{"formula": "amorphous InGaZnO4 of low density (4.75 g/cm³)", "case": "O atom (bonded to 1 In and 2 Zn; 2.92 Å from the defect) at interstitial H (charge -1; as H on metal; nearest metals Ga at 1.6 Å, In at 2.2 Å, Zn at 3.5 Å, Zn at 3.8 Å and In at 4.0 Å)", "xc": "LAK on r2SCAN geometries", "remark": "such values missed their lab check; a learned potential made the glass; usually not the lowest form at this charge", "¹⁷O quadrupolar coupling constant C_Q [MHz]": 2.61}